DFT results

r²SCAN+rVV10 predicts that vacancy-compensated Al-doped Pca2₁ HfO2, Al on 6.25% of cation sites and vacancies on 1.56% of O sites ((001) film at -3% biaxial strain, one quasi-random Hf30Al2O63 cell, uniform polarization reversal with oxygen crossing the cation planes, through Pbcm) (remark: not checked against measurements) has a ΔE_sw (switching barrier) of 119.8 meV per formula unit, a total energy change on polarization reversal with the dopant configuration frozen of 15.9 meV per formula unit and a switched charge density along c divided by two (P_s) of 66.8 μC/cm².
DFT-r2SCAN gives the fcc Cu(111) / 2 atomic planes of hcp Ru(0001) / fcc Cu(111) junction (listed from the bottom up, coherent, strained by up to 6.5%, close-packed rows parallel, the two leads aligned) (remark: this method missed its lab check; an idealized interface; a layer is distorted or partly rebuilt) a W_ad of the Ru/upper Cu interface of 3.53 J/m².